r2SCAN+rVV10 gives TaIr$_3$(110) grown on calcium bromide (010) a shortest film–substrate distance of 2.49 Å and an interface dipole potential of -0.30 eV.

r2SCAN+rVV10 with HSE06 band edges gives gadolinium niobate (110) with a thorium mononitride (100) overlayer (remark: this method failed a lab check: a barrier's change between two metals on one substrate; 4f levels left out) an n-type SBH of 0.53 eV and a p-type SBH of 4.65 eV.

r2SCAN with hybrid band edges predicts that amorphous Si0.7Al0.3O1.35N0.34 on GaN (remark: a learned potential made the glass; this method failed a lab check: barrier for electrons) has an electron tunneling barrier of 3.638 eV.

r2SCAN+rVV10 gives ditantalum silicide (112) grown on titanium disilicide (010) (Fddd) a work of interfacial separation of 4.46 J m⁻², a shortest film–substrate distance of 2.31 Å and a contact potential difference V$_{CPD}$ of -0.72 eV.

a dielectric-dependent hybrid+SOC predicts that a β-Al1.25In0.5Ga0.25O3/β-In0.25Al0.75GaO3 heterostructure grown on β-In0.25Al0.75GaO3(001) (remark: this method failed a lab check: barrier for holes) has a VBO (β-Al1.25In0.5Ga0.25O3 − β-In0.25Al0.75GaO3) of -0.071 eV.

r2SCAN+rVV10 predicts that P63/mmc VP(10-10) on Pna21 MgSiN2(100) has a shortest film–substrate distance of 1.86 Å and an interface dipole potential of 0.90 eV.

r2SCAN+rVV10 gives cobalt(0001) on SrO-terminated strontium titanate (001) (remark: this method failed a lab check: a work of adhesion's change between two substrates) a work of separation (WoS) of 0.98 J m⁻², an interfacial work of adhesion (bounded above by 2γ of the metal) of 0.98 J m⁻² and a wetting angle θ of 128 °.

r2SCAN meta-GGA gives the interface between nickel monophosphide and InGaP$_2$(001) an interfacial energy per unit area (γ$_{int}$) of 1.16 J m⁻².

r2SCAN+rVV10 predicts that GST(0001) grown on tetragonal germanium dioxide (100) has a work of interfacial separation of 0.25 J m⁻², a shortest film–substrate distance of 3.25 Å and an interface dipole potential of -0.85 eV.

HSE06 hybrid DFT predicts that Ge in place of Si at the interface of ZrSi2(010) on Si(001) (1.69×10¹⁴ per cm²) (remark: the contact is strongly strained; an idealized interface; the same calculation in r2SCAN failed its lab check) has a total energy with the impurity replacing Si in the interior of Si minus that with it at the main interface site of 0.11 eV, an energy difference ΔE (substitutional site in the 3rd Si atomic plane minus main interfacial site) of 0.12 eV, an energy at the Si site in the second atomic layer of ZrSi$_2$ relative to the main interface site of 0.00 eV and an energy at the Si site in bulk ZrSi$_2$ relative to the main interface site of 0.00 eV.

r2SCAN+rVV10 predicts that monolayer MoSTe stacked on monolayer indium monoselenide has an interfacial binding energy (E$_b$) of 14.34 meV/Å², an interface spacing of 3.736 Å and an interface dipole energy of -0.089 eV.

r2SCAN+rVV10 with HSE06 band edges predicts that tetragonal lead titanate (100) with a fcc cobalt(111) overlayer (remark: this method failed a lab check: a barrier's change between two metals on one substrate) has an n-type SBH of 0.72 eV and a p-type SBH of 2.14 eV.